Relaxed structures from a DFT study of these cases:
- Ni in place of one N atom in the top plane of the N-terminated ε-TaN(10-11) surface
- Ni in place of one N atom 0.8 Å below the N-terminated ε-TaN(10-11) surface
- Ni in place of one N atom 2.4 Å below the N-terminated ε-TaN(10-11) surface
- Ni in place of one N atom 4.8 Å below the N-terminated ε-TaN(10-11) surface

They can include metastable forms, forms that only their symmetry keeps from distorting, and reference structures, such as a clean host or a free molecule. Many lattices were held, and may come from another functional. Learned potentials proposed many of the starting structures, and made any amorphous part.

A slab (44 N, 1 Ni and 45 Ta atoms), relaxed in rev-vdW-DF2 with the first 33 atoms held:
90
Lattice="9.488 0 0 -3.4012 8.8574 0 0 0 25.2" pbc="T T F"
N 0.359 2.33 5.5
N 5.551 5.282 5.5
N 1.255 8.235 5.5
Ta 6.535 0.306 6.053
Ta 2.239 3.258 6.053
Ta -2.057 6.211 6.053
Ta 0.359 0.523 6.462
N 7.238 2.316 6.462
Ta 5.551 3.475 6.462
N 2.942 5.268 6.462
Ta 1.254 6.428 6.462
N -1.355 8.221 6.462
Ta 3.671 0.74 6.87
Ta -0.625 3.692 6.87
Ta 4.566 6.645 6.87
N 3.864 2.828 7.423
N -0.433 5.78 7.423
N 4.759 8.732 7.423
N 5.551 0.68 7.949
N 1.254 3.633 7.949
N 6.446 6.585 7.949
Ta 7.431 1.608 8.502
Ta 3.134 4.561 8.502
Ta -1.162 7.513 8.502
N 2.942 0.666 8.91
Ta 1.254 1.825 8.91
N -1.355 3.619 8.91
Ta 6.446 4.778 8.91
N 3.837 6.571 8.91
Ta 2.15 7.73 8.91
Ta 4.566 2.043 9.318
Ta 0.27 4.995 9.318
Ta 5.462 7.948 9.318
N -0.429 1.18 9.876
N 4.762 4.131 9.877
N 0.467 7.083 9.879
N 6.446 1.981 10.404
N 2.147 4.932 10.405
N -2.145 7.884 10.406
Ta 4.026 5.866 10.949
Ta 8.329 2.918 10.952
Ta -0.264 8.82 10.952
Ta 6.449 0.177 11.359
N 3.839 1.972 11.368
Ta 2.154 3.128 11.363
N -0.457 4.924 11.374
Ta -2.141 6.082 11.364
N 4.732 7.877 11.361
Ta 0.278 0.399 11.768
Ta 5.465 3.35 11.775
Ta 1.166 6.301 11.779
N 0.47 2.489 12.325
N 5.656 5.44 12.318
N 1.363 8.393 12.323
N 2.159 0.33 12.854
N 7.35 3.292 12.851
N 3.046 6.237 12.851
Ta 4.042 1.268 13.42
Ta -0.259 4.218 13.429
Ta 4.925 7.166 13.405
N 9.038 0.318 13.787
Ta 7.362 1.479 13.799
N 4.743 3.274 13.815
Ta 3.053 4.425 13.811
N 0.435 6.218 13.823
Ta -1.245 7.387 13.832
Ta 1.176 1.684 14.226
Ta 6.357 4.659 14.226
Ta 2.058 7.607 14.229
N 6.519 6.746 14.749
N 5.672 0.843 14.758
N 1.363 3.781 14.767
N 3.065 1.587 15.312
N -1.252 4.557 15.329
N 3.924 7.505 15.293
Ta 4.96 2.643 15.891
Ta 0.664 5.592 15.902
Ta 5.784 8.54 15.855
Ta 8.198 2.706 16.233
Ta 3.888 5.66 16.235
Ta -0.386 8.596 16.233
N 0.444 1.635 16.28
N 5.628 4.629 16.283
N 1.341 7.581 16.281
Ta -2.257 6.055 16.541
Ta 6.381 0.146 16.562
Ta 2.084 3.067 16.567
N 6.539 2.046 17.122
N 2.243 4.973 17.123
Ni -2.2 8.122 17.823

A slab (44 N, 1 Ni and 45 Ta atoms), relaxed in rev-vdW-DF2 with the first 33 atoms held:
90
Lattice="9.488 0 0 -3.4012 8.8574 0 0 0 25.2" pbc="T T F"
N 0.359 2.33 5.5
N 5.551 5.282 5.5
N 1.255 8.235 5.5
Ta 6.535 0.306 6.053
Ta 2.239 3.258 6.053
Ta -2.057 6.211 6.053
Ta 0.359 0.523 6.462
N 7.238 2.316 6.462
Ta 5.551 3.475 6.462
N 2.942 5.268 6.462
Ta 1.254 6.428 6.462
N -1.355 8.221 6.462
Ta 3.671 0.74 6.87
Ta -0.625 3.692 6.87
Ta 4.566 6.645 6.87
N 3.864 2.828 7.423
N -0.433 5.78 7.423
N 4.759 8.732 7.423
N 5.551 0.68 7.949
N 1.254 3.633 7.949
N 6.446 6.585 7.949
Ta 7.431 1.608 8.502
Ta 3.134 4.561 8.502
Ta -1.162 7.513 8.502
N 2.942 0.666 8.91
Ta 1.254 1.825 8.91
N -1.355 3.619 8.91
Ta 6.446 4.778 8.91
N 3.837 6.571 8.91
Ta 2.15 7.73 8.91
Ta 4.566 2.043 9.318
Ta 0.27 4.995 9.318
Ta 5.462 7.948 9.318
N -0.43 1.181 9.876
N 4.762 4.13 9.876
N 0.467 7.083 9.879
N 6.446 1.982 10.404
N 2.146 4.93 10.406
N -2.144 7.885 10.404
Ta 4.025 5.863 10.946
Ta 8.329 2.919 10.957
Ta -0.263 8.821 10.952
Ta 6.447 0.178 11.358
N 3.839 1.974 11.368
Ta 2.152 3.127 11.366
N -0.456 4.922 11.379
Ta -2.14 6.081 11.361
N 4.73 7.877 11.357
Ta 0.279 0.399 11.765
Ta 5.467 3.351 11.777
Ta 1.163 6.299 11.781
N 0.469 2.487 12.332
N 5.659 5.438 12.317
N 1.363 8.391 12.323
N 3.041 6.23 12.849
N 2.161 0.333 12.852
N 7.35 3.298 12.858
Ta 4.047 1.269 13.419
Ta -0.258 4.215 13.446
Ta 4.919 7.162 13.389
N 9.035 0.317 13.774
Ta 7.366 1.484 13.803
N 4.745 3.283 13.814
Ta 3.045 4.421 13.819
N 0.438 6.213 13.827
Ta -1.245 7.382 13.819
Ta 1.18 1.68 14.234
Ta 6.361 4.668 14.238
Ta 2.057 7.605 14.228
N 6.515 6.739 14.719
N 5.676 0.847 14.761
N 1.36 3.765 14.787
N 3.082 1.587 15.302
N 3.916 7.499 15.276
N -1.255 4.583 15.365
Ta 5.77 8.506 15.812
Ta 4.974 2.66 15.886
Ta 0.684 5.592 15.92
Ta 8.196 2.708 16.245
Ta 3.884 5.657 16.235
Ta -0.397 8.583 16.215
N 0.436 1.607 16.298
N 5.626 4.651 16.296
N 1.366 7.579 16.298
Ta -2.251 6.125 16.534
Ta 6.385 0.141 16.558
Ta 2.115 3.029 16.607
N 6.535 2.048 17.121
N 2.25 4.947 17.141
Ni 1.263 0.479 17.645

A slab (44 N, 1 Ni and 45 Ta atoms), relaxed in rev-vdW-DF2 with the first 33 atoms held:
90
Lattice="9.488 0 0 -3.4012 8.8574 0 0 0 25.2" pbc="T T F"
N 0.359 2.33 5.5
N 5.551 5.282 5.5
N 1.255 8.235 5.5
Ta 6.535 0.306 6.053
Ta 2.239 3.258 6.053
Ta -2.057 6.211 6.053
Ta 0.359 0.523 6.462
N 7.238 2.316 6.462
Ta 5.551 3.475 6.462
N 2.942 5.268 6.462
Ta 1.254 6.428 6.462
N -1.355 8.221 6.462
Ta 3.671 0.74 6.87
Ta -0.625 3.692 6.87
Ta 4.566 6.645 6.87
N 3.864 2.828 7.423
N -0.433 5.78 7.423
N 4.759 8.732 7.423
N 5.551 0.68 7.949
N 1.254 3.633 7.949
N 6.446 6.585 7.949
Ta 7.431 1.608 8.502
Ta 3.134 4.561 8.502
Ta -1.162 7.513 8.502
N 2.942 0.666 8.91
Ta 1.254 1.825 8.91
N -1.355 3.619 8.91
Ta 6.446 4.778 8.91
N 3.837 6.571 8.91
Ta 2.15 7.73 8.91
Ta 4.566 2.043 9.318
Ta 0.27 4.995 9.318
Ta 5.462 7.948 9.318
N -0.428 1.178 9.88
N 4.761 4.133 9.874
N 0.467 7.082 9.877
N 6.45 1.98 10.4
N 2.15 4.934 10.406
N -2.151 7.883 10.408
Ta 8.332 2.918 10.95
Ta -0.269 8.814 10.947
Ta 4.032 5.871 10.958
Ta 6.453 0.177 11.36
N 3.835 1.966 11.356
Ta 2.152 3.13 11.359
N -0.459 4.93 11.368
Ta -2.149 6.079 11.367
N 4.733 7.876 11.381
Ta 0.267 0.393 11.784
Ta 5.469 3.345 11.759
Ta 1.173 6.305 11.778
N 0.469 2.489 12.324
N 5.655 5.436 12.33
N 1.369 8.388 12.32
N 2.141 0.327 12.849
N 7.357 3.3 12.846
N 3.059 6.24 12.862
Ta 4.021 1.246 13.388
Ta -0.257 4.23 13.42
Ta 4.932 7.163 13.458
N 4.737 3.23 13.737
N 9.029 0.319 13.834
Ta 7.35 1.49 13.809
Ta 3.085 4.428 13.809
N 0.442 6.244 13.808
Ta -1.26 7.38 13.825
Ta 1.151 1.709 14.235
Ta 6.347 4.628 14.231
Ta 2.078 7.605 14.241
N 5.653 0.823 14.736
N 1.375 3.81 14.751
N 6.519 6.709 14.817
N 3.017 1.608 15.287
N -1.241 4.608 15.281
N 3.954 7.483 15.397
Ta 4.891 2.606 15.776
Ta 0.693 5.637 15.879
Ta 5.848 8.592 15.92
Ta 8.139 2.779 16.241
Ta -0.422 8.622 16.218
N 0.416 1.732 16.287
Ta 3.986 5.564 16.252
N 1.336 7.623 16.291
Ta 2.082 3.134 16.543
Ta 6.356 0.205 16.56
Ta -2.124 6.069 16.6
N 6.432 2.157 17.14
N 2.285 5.048 17.087
N -2.069 7.983 17.156
Ni 5.933 4.199 17.349

A slab (44 N, 1 Ni and 45 Ta atoms), relaxed in rev-vdW-DF2 with the first 33 atoms held:
90
Lattice="9.488 0 0 -3.4012 8.8574 0 0 0 25.2" pbc="T T F"
N 0.359 2.33 5.5
N 5.551 5.282 5.5
N 1.255 8.235 5.5
Ta 6.535 0.306 6.053
Ta 2.239 3.258 6.053
Ta -2.057 6.211 6.053
Ta 0.359 0.523 6.462
N 7.238 2.316 6.462
Ta 5.551 3.475 6.462
N 2.942 5.268 6.462
Ta 1.254 6.428 6.462
N -1.355 8.221 6.462
Ta 3.671 0.74 6.87
Ta -0.625 3.692 6.87
Ta 4.566 6.645 6.87
N 3.864 2.828 7.423
N -0.433 5.78 7.423
N 4.759 8.732 7.423
N 5.551 0.68 7.949
N 1.254 3.633 7.949
N 6.446 6.585 7.949
Ta 7.431 1.608 8.502
Ta 3.134 4.561 8.502
Ta -1.162 7.513 8.502
N 2.942 0.666 8.91
Ta 1.254 1.825 8.91
N -1.355 3.619 8.91
Ta 6.446 4.778 8.91
N 3.837 6.571 8.91
Ta 2.15 7.73 8.91
Ta 4.566 2.043 9.318
Ta 0.27 4.995 9.318
Ta 5.462 7.948 9.318
N -0.429 1.179 9.88
N 4.767 4.132 9.879
N 0.468 7.081 9.871
N 6.445 1.978 10.408
N 2.154 4.921 10.403
N -2.152 7.887 10.398
Ta -0.259 8.832 10.932
Ta 8.324 2.914 10.959
Ta 4.041 5.864 10.961
Ta 6.446 0.172 11.364
N 3.843 1.982 11.359
Ta 2.149 3.122 11.364
N -0.458 4.914 11.371
Ta -2.149 6.073 11.358
N 4.731 7.875 11.368
Ta 0.255 0.397 11.785
Ta 5.468 3.355 11.791
Ta 1.182 6.288 11.762
N 0.46 2.49 12.334
N 5.655 5.431 12.348
N 1.35 8.383 12.312
N 2.15 0.407 12.798
N 3.049 6.233 12.848
N 7.348 3.28 12.863
Ta 4.023 1.269 13.412
Ta 4.926 7.182 13.443
Ta -0.272 4.198 13.452
Ta -1.109 7.412 13.584
Ta 7.311 1.481 13.829
N 4.746 3.258 13.829
Ta 3.075 4.428 13.816
N 0.476 6.169 13.8
N 8.984 0.343 13.853
Ta 2.03 7.594 14.217
Ta 1.13 1.679 14.254
Ta 6.398 4.63 14.277
N 5.615 0.814 14.774
N 1.383 3.774 14.766
Ni 6.816 6.932 15.139
N 2.997 1.539 15.311
N 3.862 7.532 15.29
N -1.219 4.458 15.412
Ta 4.904 2.591 15.903
Ta 0.679 5.553 15.919
Ta 5.622 8.689 16.018
Ta 3.976 5.667 16.19
Ta -0.59 8.48 16.161
Ta 8.107 2.637 16.322
N 5.643 4.488 16.343
N 1.214 7.566 16.257
N 0.438 1.698 16.371
Ta 6.26 0.09 16.605
Ta 2.102 3.07 16.568
Ta 7.295 5.67 16.929
N 2.289 4.996 17.079
N -2.221 7.716 17.09
N 6.411 1.965 17.182

A slab (44 N, 1 Ni and 45 Ta atoms), relaxed in rev-vdW-DF2 with the first 33 atoms held:
90
Lattice="9.488 0 0 -3.4012 8.8574 0 0 0 25.2" pbc="T T F"
N 0.359 2.33 5.5
N 5.551 5.282 5.5
N 1.255 8.235 5.5
Ta 6.535 0.306 6.053
Ta 2.239 3.258 6.053
Ta -2.057 6.211 6.053
Ta 0.359 0.523 6.462
N 7.238 2.316 6.462
Ta 5.551 3.475 6.462
N 2.942 5.268 6.462
Ta 1.254 6.428 6.462
N -1.355 8.221 6.462
Ta 3.671 0.74 6.87
Ta -0.625 3.692 6.87
Ta 4.566 6.645 6.87
N 3.864 2.828 7.423
N -0.433 5.78 7.423
N 4.759 8.732 7.423
N 5.551 0.68 7.949
N 1.254 3.633 7.949
N 6.446 6.585 7.949
Ta 7.431 1.608 8.502
Ta 3.134 4.561 8.502
Ta -1.162 7.513 8.502
N 2.942 0.666 8.91
Ta 1.254 1.825 8.91
N -1.355 3.619 8.91
Ta 6.446 4.778 8.91
N 3.837 6.571 8.91
Ta 2.15 7.73 8.91
Ta 4.566 2.043 9.318
Ta 0.27 4.995 9.318
Ta 5.462 7.948 9.318
N -0.445 1.162 9.881
N 4.751 4.13 9.897
N 0.461 7.093 9.885
N 6.44 1.976 10.402
N 2.153 5.034 10.357
N -2.154 7.872 10.401
Ta 8.298 2.936 10.952
Ta 4.022 5.883 10.96
Ta -0.283 8.806 10.971
Ta 2.39 3.198 11.13
Ta 6.439 0.177 11.378
N 3.917 1.91 11.378
N -0.499 4.947 11.384
Ta -2.177 6.083 11.378
N 4.703 7.857 11.385
Ta 0.259 0.326 11.814
Ta 5.464 3.339 11.8
Ta 1.131 6.297 11.802
N 1.351 8.382 12.344
Ni 0.747 2.623 12.444
N 5.621 5.432 12.352
N 2.138 0.283 12.904
N 7.305 3.319 12.881
N 2.998 6.206 12.88
Ta 3.998 1.246 13.457
Ta -0.405 4.316 13.537
Ta 4.876 7.138 13.463
Ta 7.385 1.481 13.819
N 4.665 3.252 13.843
Ta 2.943 4.369 13.827
N 9.022 0.232 13.873
N 0.421 6.233 13.874
Ta -1.28 7.355 13.873
Ta 6.269 4.637 14.28
Ta 2.016 7.597 14.26
Ta 1.136 1.526 14.455
N 5.654 0.841 14.766
N 6.494 6.71 14.824
N 1.269 3.76 14.882
N 3.873 7.475 15.329
N 3.043 1.568 15.398
N -1.337 4.539 15.429
Ta 4.904 2.624 15.931
Ta 0.619 5.597 15.969
Ta 5.767 8.489 15.991
Ta 8.161 2.656 16.283
N 5.543 4.612 16.333
Ta 3.823 5.644 16.269
N 1.291 7.595 16.339
Ta -0.489 8.562 16.316
N 0.414 1.626 16.484
Ta 6.332 0.127 16.582
Ta 2.039 3.085 16.644
Ta -2.302 6.005 16.631
N 6.487 2.024 17.153
N 2.175 4.989 17.192
N -2.145 7.889 17.218
